Calculated properties

Cs8AuIn8Ga3 [R-3c, No. 167] was studied in r2SCAN+rVV10, where its volume equals 40.8 Å³/atom. MoSbO4 [Pna21, No. 33] was studied in r2SCAN+U, where its volume equals 13.5 Å³/atom. Within r2SCAN+U, CoInO3 [P63mc] is found to have a volume of 11.3 Å³/atom. Ge2S3F2 [P2] was studied in r2SCAN+rVV10, where its volume equals 20.9 Å³/atom. silicon monoarsenide [Fd-3m, No. 227] was studied in r2SCAN, where its volume equals 39.2 Å³/atom. Within r2SCAN, Th3P2N2 [I213] is found to have a volume of 19.3 Å³/atom. Ni3NbO6 [P-3m1, No. 164] was studied in r2SCAN+U, where its volume equals 10.9 Å³/atom. Within r2SCAN, NbMn6Al6Si8 [I4/mmm, No. 139] is found to have a volume of 12.3 Å³/atom. Ni6O5F2 [R-3m, No. 166] was studied in r2SCAN+U+rVV10, where its volume equals 9.6 Å³/atom. Sc2MoN [P4/nmm, No. 129] was studied in r2SCAN, where its volume equals 15.3 Å³/atom. Within r2SCAN+rVV10, SnWO3 [R3m, No. 160] is found to have a volume of 15.1 Å³/atom. Within r2SCAN, Ba8Nb7O24 [P3m1, No. 156] is found to have a volume of 14.5 Å³/atom. Fe2PdSn [P3m1, No. 156] was studied in r2SCAN, where its volume equals 15.9 Å³/atom. Au8Sb6Se17 [P-1, No. 2] (spin-unpolarized) was studied in r2SCAN+rVV10, where its volume equals 27.1 Å³/atom. Sr2Al2O5 [P-3m1, No. 164] was studied in r2SCAN, where its volume equals 13.4 Å³/atom. Y6Co13Cu5 [R-3m] was studied in PBEsol, where its volume equals 14.1 Å³/atom. Mo2Fe2SiAs [Pmc21, No. 26] was studied in r2SCAN, where its volume equals 13.5 Å³/atom. ScPd2Al [P63/mmc, No. 194] was studied in r2SCAN, where its volume equals 17.0 Å³/atom. HfTi4Mn2 [R-3m, No. 166] was studied in r2SCAN, where its volume equals 15.8 Å³/atom. Within r2SCAN, SrW5Ge3 [P-3m1, No. 164] is found to have a volume of 19.4 Å³/atom. Co4PdS5 [I-4] was studied in PBEsol, where its volume equals 14.6 Å³/atom. Within r2SCAN, ordered Ba0.6Ca0.4O [P3, No. 143] is found to have a volume of 18.6 Å³/atom. Within r2SCAN, Sc2ZrTaN5 [Cmcm] is found to have a volume of 11.5 Å³/atom. ScSbS3 [R-3, No. 148] was studied in r2SCAN+rVV10, where its volume equals 23.3 Å³/atom. Within r2SCAN+rVV10, ZnVS3 [C2221, No. 20] is found to have a volume of 20.4 Å³/atom. FeNiSi [Pnma, No. 62] was studied in r2SCAN, where its volume equals 11.1 Å³/atom. Within r2SCAN+rVV10, Co4Pd [C2/c, No. 15] is found to have a volume of 11.5 Å³/atom. Within r2SCAN+rVV10, Sc2V3Sb4 [P-1, No. 2] is found to have a volume of 21.5 Å³/atom. Within HSE06, Fe3ReO8 [P1, No. 1] is found to have a volume of 16.7 Å³/atom. Within r2SCAN, (NH4)3Ta3Cl10 [R-3m, No. 166] is found to have a volume of 17.4 Å³/atom. Within r2SCAN, Hf3Pd4Ge [Im-3m] is found to have a volume of 17.5 Å³/atom. Within r2SCAN+rVV10, Ni9Cu3Ge10Si2 [Pm] is found to have a volume of 13.4 Å³/atom.